DFT results

- GaTi3 (P63/mmc), using the Ti3Sn cell parameters: MACE-MPA-0 (machine-learned potential) lowest optical phonon at the zone centre (negative if imaginary) 98.05 cm⁻¹
- Lu2BaO4 (Cmcm): DFT-PBEsol lowest optical phonon at the zone centre (negative if imaginary) 45.91 cm⁻¹, mean lattice thermal conductivity at 300 K 6.976 W/(m K), mean lattice thermal conductivity at 300 K with a single isotope of each element 6.992 W/(m K)
- ZnCd3Te4 (I-42m): DFT-r2SCAN lowest optical phonon at the zone centre (negative if imaginary) 38.95 cm⁻¹, mean lattice thermal conductivity at 300 K 4.850 W/(m K), lattice thermal conductivity along the c axis at 300 K 4.681 W/(m K), mean lattice thermal conductivity at 300 K with a single isotope of each element 4.918 W/(m K)
- Cs5CuO2Te (P4/mmm): DFT-PBEsol lowest optical phonon at the zone centre (negative if imaginary) 32.43 cm⁻¹
- Pb2AcLiSe4 (I4/mmm): SevenNet-l3i5 (machine-learned potential) lowest optical phonon at the zone centre (negative if imaginary) -81.65 cm⁻¹
- RuCrNbTa (P4mm): DFT-HSE06 lowest optical phonon at the zone centre (negative if imaginary) 117.3 cm⁻¹
- SnCa3Sr3S8 (R-3m): DFT-r2SCAN lowest optical phonon at the zone centre (negative if imaginary) 73.41 cm⁻¹, mean electronic relative permittivity 4.510, long-wavelength refractive index (mean over directions) 2.124
- GaAu3Mg4 (P4/mmm): DFT-HSE06 lowest optical phonon at the zone centre (negative if imaginary) 46.40 cm⁻¹
- Zn4SSe3 (Cm): DFT-r2SCAN lowest optical phonon at the zone centre (negative if imaginary) 56.85 cm⁻¹
- Cu3Pt2 (R-3m): DFT-HSE06 lowest optical phonon at the zone centre (negative if imaginary) 42.94 cm⁻¹
- PbIn2CdO6 (R3): DFT-PBEsol lowest optical phonon at the zone centre (negative if imaginary) 96.99 cm⁻¹
- KCuCl2 (I-42d), +0.75% biaxial strain in the (001) plane: DFT-PBEsol lowest optical phonon at the zone centre (negative if imaginary) 53.56 cm⁻¹, mean electronic relative permittivity 3.482, long-wavelength refractive index (mean over directions) 1.866
- TiHf3CN3 (Pmmm): DFT-PBEsol lowest optical phonon at the zone centre (negative if imaginary) 122.0 cm⁻¹
- ZnHgCd2S4 (R3m), under uniaxial strain of +1% in the [1-100] direction: DFT-HSE06 lowest optical phonon at the zone centre (negative if imaginary) 28.86 cm⁻¹
- rutile MoO2 (P42/mnm): DFT-PBEsol lowest optical phonon at the zone centre (negative if imaginary) 145.7 cm⁻¹
- Ni5AuSn6 (R-3): SevenNet-l3i5 (machine-learned potential) lowest optical phonon at the zone centre (negative if imaginary) 52.48 cm⁻¹